Calculated properties

At the r²SCAN+rVV10 level, Ag2AuTaTe4 in P-42m, No. 111 shows a magnetization M of 0.0 Bohr magnetons per atom.